Pt$_2$Nb$_3$Ti$_4$(0001) slab [P-3m1, no. 164], 8.4 Å thick film / HSE06 hybrid DFT / density of states within about 0.2 eV of the Fermi level 1.119 states/eV per atom